Calculated properties

Formula	Space group	System	Functional	Remark	Result
hydroxylated α-Al2O3(0001), with 15.3 bridging OH per nm²	-	C atom (in a molecule with no bond to the surface; bonded to 2 H, C and S) of intact adsorbed HexSH, coverage 0.73 per nm²	PBEsol ΔSCF on r²SCAN+rVV10 geometries	its lab check passed, but had no case like this	core-level C 1s binding energy (from the vacuum level of the adsorbate-free surface, calibrated to one measured line) 290.03 eV
ZB GaAs	-	O–Sn defect pair (O_As–Sn_Ga), charge +1, spin 1/2, about C3v symmetry, nucleus: As with 4 Ga at 2.45 to 2.46 Å, 6.26 Å from the atom with the most spin, mean of 3 alike	DD-PBE0 on HSE06 geometries	this charge is never the stable one	quadrupole coupling eQVzz/h of ⁷⁵As 7.47 MHz; net spin on the atom (in its Voronoi cell) 0.022 electrons
adsorbed CH3CH2OH → adsorbed CH2CH2OH + adsorbed H on Ru(0001) bearing 3.1 Me-amd ligands per nm²	-	1.59 nm² cell, Me-amd: N,N'-dimethylacetamidinate	r²SCAN+rVV10//rev-vdW-DF2	the same calculation in rev-vdW-DF2 missed its lab check on clean surfaces' barriers; it binds differently on the clean surface; the clean surface's cell may differ in width	energy of the transition state less that on the clean surface, both relative to the gas 0.85 eV
reaction WF6(g) + 3 chd(g) → W(s) + 3 C6H6(g) + 6 HF(g)	-	chd: 1,3-cyclohexadiene	r²SCAN+rVV10//rev-vdW-DF2	this method missed its lab check, putting depositions too far uphill	electronic reaction energy 2.54 eV; reaction free energy with each gas at 1 bar (200 °C) -0.87 eV; reaction free energy with each gas at 1 bar (300 °C) -1.53 eV; reaction free energy with each gas at 1 bar (400 °C) -2.20 eV
6-cation-layer free-standing (0001) slab of hexagonal wurtzite ZnO (P63mc)	-	2×2 cell (36 Å²), adsorbed ion pairs at 3 per cell, F⁻ on the positive face, H⁺ on the negative face	r²SCAN+rVV10	not checked against measurements	change from the bulk in the spacing between cation layers 1 and 2 (counted from the polarization's positive face) 4.2 %; change from the bulk in the spacing between cation layers 2 and 3 (counted from the polarization's positive face) 1.7 %; change from the bulk in the spacing between cation layers 3 and 4 (counted from the polarization's positive face) 1.5 %; change from the bulk in the spacing between cation layers 4 and 5 (counted from the polarization's positive face) 1.5 %; change from the bulk in the spacing between cation layers 5 and 6 (counted from the polarization's positive face) 1.7 %
gaseous Co(CO)2(NO)(NH3)	-	name: amminedicarbonyl(nitrosyl)cobalt	G0W0@ωB97X-D3(BJ)//ωB97X-D3(BJ)	not checked against measurements; spin-contaminated	binding energy of occupied level 13 (counted from the highest, with levels of like energy grouped) 15.2 eV; binding energy of occupied level 14 (counted from the highest, with levels of like energy grouped) 15.6 eV; binding energy of occupied level 15 (counted from the highest, with levels of like energy grouped) 15.8 eV; binding energy of occupied level 16 (counted from the highest, with levels of like energy grouped) 16.5 eV; binding energy of occupied level 17 (counted from the highest, with levels of like energy grouped) 18.1 eV; binding energy of occupied level 18 (counted from the highest, with levels of like energy grouped) 18.8 eV
a-In-Ta-O (In:Ta = 5:1) containing an H_i defect	-	averaged across sites	HISS	a learned potential made the glass; not checked against measurements; single trapped electrons weren't searched, and may be lower in hybrids	transition level below conduction band (+1/-1, counting only the hydride at -1) -0.48 eV
(101) surface of α-cristobalite SiO2 with 4.9 Q³ silanols/nm²	-	band of the Si-O stretch of OH bonded to Si (mixed with the motion of the slab's own bonds; 2 modes per cell) at the reacting site after the step O-HfI3* + H2O → O-HfI2(OH)* + HI (earlier: HfI4 binds at O-H and loses I as HI), cell area 1.6 nm²	r²SCAN+rVV10	such values missed their lab check in r2SCAN+rVV10; the product may have lower forms	harmonic wavenumber of the band's lowest mode 961 cm-1; harmonic wavenumber of the band's highest mode 985 cm-1; harmonic wavenumber (as seen by a field normal to the surface) 967 cm-1; harmonic wavenumber (as seen by a field parallel to the surface) 980 cm-1
β-Si3N4(0001) slab terminated by 6.0 NH2 and 6.0 NH per square nanometer of surface	-	O atom (bonded to C and Ti; accepting an H bond from N; one of 4 alike) of intact adsorbed Ti(OMe)4, surface coverage 0.67 nm⁻²	r²SCAN ΔSCF on r²SCAN+rVV10 geometries	not checked against measurements	core-level O 1s binding-energy shift (relative to O bonded to C and Ti in gaseous Ti(OMe)4) -1.65 eV; initial-state part of the O 1s shift (relative to O bonded to C and Ti in gaseous Ti(OMe)4) -0.65 eV; final-state (screening) part of the O 1s shift (relative to O bonded to C and Ti in gaseous Ti(OMe)4) -1.00 eV
reaction Ir(hfac)(CO)2(g) + 1/4 B2H6(g) → Ir(s) + 1/2 BH2OC(CF3)(CHC(CF3)(O))(g) + 1/2 Hhfac(g) + 2 CO(g)	-	Hhfac: hexafluoroacetylacetone (enol), hfac: hexafluoroacetylacetonate	RPBE//rev-vdW-DF2	this method missed its lab check, putting depositions too far uphill	electronic reaction energy 1.02 eV; reaction free energy with each gas at 1 bar (200 °C) -0.33 eV; reaction free energy with each gas at 1 bar (300 °C) -0.59 eV; reaction free energy with each gas at 1 bar (400 °C) -0.85 eV
otherwise clean GaN(10-10)	-	reaction SiH2Cl2(g) + NH2* → NH(SiH2Cl)* + HCl(g) (exchange with a surface group; the two bonds swap partners) at a surface Ga atom, a neighbouring N bears H, 1.32 nm² cell	r²SCAN+rVV10	-	length of the new Si-N bond in the product 1.67 Å
the aqueous cleavage of the Si-N bond of Si(NH2)F2-N(SiH3)2 (a cluster model of silicon nitride) by OH⁻ with N(CH3)4⁺	-	3 further explicit waters, etchant at 1 mol/L, its parts already together, associative path	LC-ωPBE-D3(BJ)/SMD//B3LYP-D4	this method missed its lab check; in ωB97M-V/SMD it lies below a neighboring minimum, so is no barrier from that side	Gibbs energy of the third transition state relative to the separated reactants (H transfer, 25 °C) -10.9 kJ/mol
Ni2Al3	P-3m1, No. 164	Na in solid solution, chemical potentials bounded by the elemental phases or spontaneous vacancy formation, competing compounds not considered	PBEsol on r²SCAN geometries	the same calculation in r2SCAN missed its lab check; this route is in doubt	equilibrium activation energy of diffusion by Ni vacancies, from its most stable site (Ni-rich) 5.50 eV; equilibrium activation energy of diffusion by Al vacancies, from its most stable site (Ni-rich) 2.69 eV; equilibrium activation energy of diffusion by Ni vacancies, from its most stable site (Al-rich) 1.86 eV; equilibrium activation energy of diffusion by Al vacancies, from its most stable site (Al-rich) 4.23 eV
uncoated NiAl(110) substrate	-	ordered monolayer of the thiol C12H23F3S (R-SH → RS* + ½ H2, R = 12,12,12-trifluorododecyl), 4.33 molecules/nm², 1 per cell	optB88-vdW on rev-vdW-DF2 geometries	not checked against measurements	reaction energy per molecule (from the uncoated surface and the gas, negative if favourable) -2.47 eV
Ti(NMe2)4 adsorbed on fluorinated anatase TiO2(101), with 5.2 terminal F and 5.2 bridging F per nm²	-	not dissociated, surface concentration 0.86E14 cm-2	RPBE-D3//r²SCAN+rVV10	not checked against measurements; the gap nearly closes, so it's sensitive to the cell and method	adsorption energy (negative if bound) -1.50 eV
perovskite BaTiO3 with 1 substitutional Y_Ti and 1 interstitial H in 8 formula units	-	most stable configuration found, fully relaxed, P1 symmetry, pseudocubic a ≤ b ≤ c	LDA	the same calculation in r2SCAN+rVV10 missed its lab check; the cell is polar, so this may be a frozen ferroelectric's response	soft-mode frequency along a 116 cm-1; soft-mode frequency along b 143 cm-1; soft-mode frequency along c 159 cm-1; soft-mode share of the ionic permittivity along a 0.42; soft-mode share of the ionic permittivity along b 0.13; soft-mode share of the ionic permittivity along c 0.24